Formula; Case; Theory; Remark; Molecular ΔE_ads (negative for binding) [eV]
clean W(110); "H2 adsorbed on a full inhibitor layer of bis(dimethylamino)dimethylsilane (bound by SiMe2(NMe2)2 → SiC4H12N* + C2H6N*; 1.3 per nm²), 1.48 nm² of surface per supercell"; r²SCAN+rVV10; this method missed its lab check on layers' densities and losses; -0.05
methylated amorphous SiO2 (a model of SiOCH), with 2.8 Si-CH3 and 1.4 OH per nm²; "tricarbonyl(trimethylenemethane)ruthenium adsorbed on a full inhibitor layer of octylphosphonic acid (bound by OctPO3H2 + OH* → PC8H18O3* + H2O; 0.7 per nm²), 1.45 nm² cell"; HSE06-D3(BJ)//r²SCAN+rVV10; "not checked against measurements; one patch of a glass that a learned potential made; the slab may have a lower form"; -0.72
a-HfO2 (6.7 OH/nm²); "tetrakis(dimethylamido)hafnium adsorbed on a full inhibitor layer of 3-hexyne (bound by hexyne + H* → C6H11*; 2.5 per nm²), 1.19 nm² of surface per supercell"; r²SCAN+rVV10; "not checked against measurements; one patch of a glass that a learned potential made"; -0.77
bare C54-TiSi2(001); bis(cyclopentadienyl)dihydridomolybdenum adsorbed, 1.57 nm² cell; rev-vdW-DF2//r²SCAN+rVV10; "not checked against measurements; the adsorbed molecule has a nearly broken bond; the slab has a lower form"; -2.05
a-Al2O3 (7.2 OH/nm²); imidazole adsorbed, 1.11 nm² of surface per supercell; optB88-vdW//r²SCAN+rVV10; "not checked against measurements; one patch of a glass that a learned potential made; the slab has a lower form"; -1.58
clean Cu(100); HfCl4 adsorbed, 1.01 nm² of surface per supercell; rev-vdW-DF2//r²SCAN+rVV10; this method missed its lab check on desorption; -1.09
clean Ru(0001); "tricarbonyl(2,3-dimethylbutadiene)ruthenium adsorbed on a full inhibitor layer of 3-hexyne (bound by hexyne → C6H9* + ½ H2; 3.2 per nm²), less one molecule per cell,, 1.57 nm² of surface per supercell"; rev-vdW-DF2//r²SCAN+rVV10; "not checked against measurements; the adsorbed precursor has a lower state, perhaps behind a barrier"; -0.46
native oxide of tungsten, modeled as amorphous WO3 with 4.1 OH per nm²; "tetrakis(dimethylamido)hafnium adsorbed on a full inhibitor layer of acetic acid (bound by AcOH + OH* → C2H3O2* + H2O; 3.4 per nm²), less one molecule per cell,, 1.46 nm² of surface per supercell"; optB88-vdW//r²SCAN+rVV10; "not checked against measurements; one patch of a glass that a learned potential made"; -1.70
amorphous Ta2O5 with 4.7 OH per nm²; ethanol adsorbed, 1.27 nm² cell; HSE06-D3(BJ)//r²SCAN+rVV10; "not checked against measurements; one patch of a glass that a learned potential made; the slab has a lower form"; -1.15
clean Mo(110); "MoO2Cl2 adsorbed on a full inhibitor layer of chlorotrimethylsilane (bound by SiMe3Cl → SiC3H9* + Cl*; 2.0 per nm²), less one molecule per cell,, 1.54 nm² of surface per supercell"; rev-vdW-DF2//r²SCAN+rVV10; not checked against measurements; -4.89
hydroxylated monoclinic ZrO2 (-111) surface with a bridging OH density of 4.5 nm⁻²; "tricarbonyl(trimethylenemethane)ruthenium adsorbed on a full inhibitor layer of butanethiol (bound by BuSH + OH* → C4H9S* + H2O; 3.0 per nm²), less one molecule per cell,, 1.33 nm² of surface per supercell"; rev-vdW-DF2//r²SCAN+rVV10; not checked against measurements; -0.82
a-Si3N4 surface bearing 4.3 NH2 groups and 4.3 NH groups per nm²; "bis(ethylcyclopentadienyl)ruthenium adsorbed on a full inhibitor layer of butylamine (bound by BuNH2 → C4H11N*; 1.7 per nm²), less one molecule per cell,, 1.16 nm² of surface per supercell"; r²SCAN+rVV10; "not checked against measurements; one patch of a glass that a learned potential made; the slab has a lower form"; -1.05